a-GaZnO (Ga:Zn = 5:1), O atom (neighbours Ga at 1.80 Å (which has 4 O), Ga at 1.82 Å (4 O), Zn at 1.97 Å (5 O)), no defects, quench #7 by r2SCAN ΔSCF (remark: not checked against measurements; a learned potential made the glass) -> ΔE_B(O 1s) with respect to the pristine-film O average -0.35 eV
amorphous Ga2O3, Ga atom (bonded to 5 O; 3.86 Å from the defect) at interstitial H (charge -1; as H on metal; nearest metals Ga at 1.6 Å, Ga at 2.0 Å, Ga at 2.7 Å, Ga at 2.9 Å and Ga at 2.9 Å) by HSE06 on r2SCAN geometries (remark: such values missed their lab check; a learned potential made the glass; usually not the lowest form at this charge) -> C_Q (e²qQ/h) of ⁷¹Ga -17.5 MHz
a-HfO2/a-SiO2 stack, Si atom (bonded to 3 O at 1.67 to 1.71 Å; 2.2 Å from the defect's centre; 0.9 Å into the amorphous SiO2 from the interface) at an O vacancy with added 2 H (charge -2; 1.1 Å into the amorphous HfO2 from the interface) in a stack by HSE06 (remark: one small model of the interface) -> Si IAO charge (ground state) 1.08 e
splitting of the SiH-Si bond by NH2O⁻ at a (111)-type corner atom of a water-solvated ten-atom silicon cage with dangling bonds saturated by hydrogen, 3 additional explicit H₂O, etchant at 1 mol L⁻¹, associative reaction path by ωB97M-V/C-PCM//B3LYP-D4 (remark: this method missed its lab check; the change with temperature is unreliable) -> log10 of the reaction rate per bond in 1/s from the Eyring equation at 80 °C with 1 M etchant 1.5
Langmuir–Hinshelwood step Ir(acac)3* + H* → Ir(acac)2* + Hacac* over Ir(100), Hacac: acetylacetone (enol), acac: acetylacetonate by r2SCAN+rVV10//rev-vdW-DF2 (remark: the same calculation in rev-vdW-DF2 missed its lab check; only an estimate, as no saddle converged) -> activation energy E_a (reference: reactants adsorbed separately) 2.43 eV
zinc-blende ZnS(110) with mixed molecular and dissociated H2S, one per top Zn, one third as SH and H, Si atom (in C5H16NSi, which has no bond to the surface; bonded to 3 C and N) of reacted SiMe3(NMe2) (turned into C5H16NSi (with H from the slab, with no bond to the surface)), coverage 0.82 × 10¹⁴ cm⁻² by r2SCAN+rVV10 (remark: the surface is metastable, as it has a lower form; other products may be lower) -> smallest bonded Si–C distance 1.85 angstrom, max. Si-C bond distance 1.86 angstrom, d(Si–N) 1.85 angstrom, z − z(top heavy atom of the adsorbate-free surface) 3.3 angstrom
MgZnSe2 (P-4m2), Ni_Zn, ordered structure, atoms exchanged with the bulk elements by HSE06 (remark: a hybrid suits this metal reservoir poorly; not checked against measurements) -> midgap formation energy 0.82 eV, equilibrium charge state for a mid-gap Fermi level 0.00 e, formation energy at the VBM for charge state 0 0.82 eV, formation energy at the VBM for charge state -1 3.06 eV
GaN (0001) bearing three Cl atoms for each four Ga atoms of the top layer, one impact of a neutral 25 eV Ar atom, θ_in = 0°, aimed 0.1 Å from the topmost atom, here Cl, along a line 0.13 Å from Cl 2.1 Å above the top and 0.40 Å from Ga in the top level, surface at 0 K, depth below the host's top atom, negative if above by r2SCAN molecular dynamics (remark: the total energy wasn't well conserved; one trajectory, not a mean) -> change in potential energy ΔU at t = 1.2 fs -0.02 eV, change in potential energy ΔU at t = 7.1 fs 0.07 eV, change in potential energy ΔU at t = 13 fs 1.12 eV, change in potential energy ΔU at t = 19.4 fs 7.27 eV, change in potential energy ΔU at t = 24.2 fs 13.47 eV, change in potential energy ΔU at t = 38.4 fs 8.73 eV
gas-phase dissociative ionization e⁻ + BMe2Ph → BMePh⁺ + CH3 + 2 e⁻ by r2SCAN-D4//ωB97X-D3(BJ) (remark: not checked against measurements) -> thermodynamic threshold (T = 0 K) 9.87 eV
Cl_i defect in amorphous In-Ga oxide, cation ratio In:Ga = 1:2, Fermi energy at E_C, chemical potential set by ½Cl2 by HSE06 (relaxed in HSE06) (remark: a learned potential made the glass; not checked against measurements) -> std. dev. of formation energy over sites, q = -1 0.13 eV
gaseous RhCp(NH3), name: ammine(cyclopentadienyl)rhodium by binary-encounter-Bethe (BEB) theory on G0W0 levels//ωB97X-D3(BJ) (remark: not checked against measurements) -> σ_max (total electron-impact ionization) 26.0 Å², electron energy at the peak of the ionisation cross section 68 eV
unpassivated (110) face of rutile-structured TiO2, ordered monolayer of the sulfonic acid C6H6O3S (R-SO3H → RSO3* + H*, R = phenyl, H* on a surface anion), molecular coverage 5.23 nm⁻², 2 per periodic cell by BEEF-vdW on rev-vdW-DF2 geometries (remark: not checked against measurements; sensitive to the slab's thickness; not every molecule is bonded to the surface; protons moved, so the layer isn't quite the equation's product) -> ΔE_rxn per molecule (vs uncoated surface + gas, negative if favourable) -1.34 eV
bare Ag(111), ordered monolayer of the carboxylic acid C11H5F17O2 (R-COOH → RCOO* + ½ H2, R = 1H,1H,2H,2H-perfluorodecyl), 2.78 molecules per nm², 1 per cell by rev-vdW-DF2 (remark: this kind of calculation missed its lab check; such changes were mostly too negative) -> work-function modification Δϕ due to the coating 1.25 eV
hydroxylated m-HfO2(-111) (2.3 terminal OH and 2.3 μ-OH per nm²), band of the Hf-O stretch of OH bonded to Hf (mixed with the torsion of OH bonded to Hf; one mode per cell) at the reacting site before the step O-H* + GaEt3 → O-GaEt2* + C2H6, A_cell = 1.3 nm² by r2SCAN+rVV10 -> mean length of the bonds involved in the stretch 2.037 angstrom, bond-projected interatomic force constant in Cartesian coordinates 12.6 eV/Å², share of the assigned vibration in the band 75 %
theta-Al2O3 (C2/m), (V_Al–Hf_Al) defect complex, lowest formation energy configuration for each q by DD-r2SCAN (remark: the spin is unsure; not checked against measurements) -> relaxation volume in charge state 0 6.7 Å3
monoclinic ZrO2, (Nb_Zr–Ga_Zr) defect complex, charge +1, spin 1/2, about C1 symmetry, nucleus: O with 1 Ga at 2.15 Å and 2 Zr at 2.27 to 2.31 Å, with the most spin by r2SCAN on HSE06 geometries (remark: a lower, rearranged state exists; in a test radical the isotropic part was over 25% off the all-electron value) -> isotropic ¹⁷O hyperfine constant A_iso -95.7 MHz, ¹⁷O anisotropic HFCC A_aniso (A∥ = A_iso + 2A_aniso) -119 MHz